A 2D form of monoclinic PtTeSe4 in #12 (1 ML) was studied in HSE06+D3(BJ), where its computed direct band gap equals 1.203 eV.
A (100)-oriented surface of monoclinic Cs2Tl3Cl5 in #12 (film 6.7 angstroms in thickness) was studied in DFT-HSE06, where its ionization potential (IP) equals 5.92 eV.
The (010) surface of InGa2P2Sb in Imm2 (8.2 Å film) was studied in optB88-vdW, where its computed direct band gap equals 0.286 eV.
Within DFT-HSE06, a V_As^{0} center (next to 2 Ga and 2 In) in orthorhombic In3Ga5P5As3 in #25 (32-atom simulation cell) (remark: doubtful) is found to have a net μ_spin per cell of 0.000 Bohr magnetons and a maximum site-projected spin moment of 0.000 Bohr magnetons.
A (100)-oriented surface of tetragonal YInV2O8 in #119 (film 3.5 angstroms in thickness) was studied in r2SCAN+D3(BJ)-ATM, where its EA equals 4.81 eV.
A Ni_Ta center in M-type LuTaO4 (1-in-4 replacement) was studied in AK13, where its net μ_spin per cell equals 1.001 Bohr magnetons and its maximum site-projected spin moment equals 0.332 Bohr magnetons.
Within PET-OMAD-S (machine-learned potential), In5NAs3Sb in Cm is found to have a Voigt–Reuss–Hill shear modulus of 24.56 GPa, a Young's modulus E in the Hill approximation of 64.50 GPa, a largest normal-mode wavenumber at the simulation cell's Brillouin-zone center of 484.5 cm-1, a Hill-averaged Poisson ratio of 0.313, an empirical Vickers hardness estimate of 3.708 GPa and a polycrystalline longitudinal sound velocity of 3.905 km s⁻¹.
Within DFT-HSE06, rhombohedral ordered Mg0.2Cd0.8S in #160 is found to have a mean atomic volume of 24.9 Å^3/atom.